monoclinic germanium arsenide by r2SCAN+rVV10 => total magnetic moment per atom 0.0 μB per atom
tetragonal lutetium orthovanadate in P4/nbm by DFT-r2SCAN => modulus of rigidity 59 GPa, E 158 GPa